Simulation summary

We ran HISS on Si on Ga's site with added H near the interface of Al2O3 on GaN(0001) (0.9 Å from the Al2O3/Ga-face GaN(0001) interface (interface 1), on the GaN side) (remark: one site in one model; the passivant doesn't stay bonded at the defect; not checked against measurements) and found that its reaction energy ΔE of passivation by atom exchange with H2 molecules, for a Fermi level in the middle of the GaN band gap (ΔE < 0 if exothermic) is -0.11 eV. When the Si–vacancy complex (SiGe–VGe) in rutile germania (#136) (charge -3, spin 1/2, about C1 symmetry, nucleus: Ge with 6 O at 1.77 to 1.95 Å, 3.55 Å from the atom with the most spin) is calculated with r²SCAN on HSE06 geometries, the ⁷³Ge NQCC (eQV_zz/h) is 45.6 MHz and the net unpaired spin inside the atomic Voronoi polyhedron is 0.000 electrons.